Calculated properties

Crystal  Symmetry  Case  Theory  Result
Al4Co6Rh3Ag3  Cm  -  PET-OMat-S (machine-learned potential)  elastic-constant Debye temperature TD 365.4 K
InGeTe  R-3m  sheet, 1 ML  HSE12  electron affinity χ 4.63 eV
CoMnVSi  F-43m  vanadium-site Nb, 1 out of 8  DFT-PBEsol  energy of substitution 0.60 eV
Pt3Mg5  P-1  neutral missing Pt atom (8-fold site), cell size N_atoms = 32  DFT-HSE06  DOS near EF (about ±0.4 eV) 0.294 states/eV per atom